A Zn atom (bonded to 5 O at 1.95 to 2.18 Å) in glassy InGaZnO₄ (no defects, quench #4) was studied in LAK on r2SCAN geometries (remark: such values missed their lab check; a learned potential made the glass), where its quadrupole coupling C_Q of ⁶⁷Zn equals -16.4 MHz.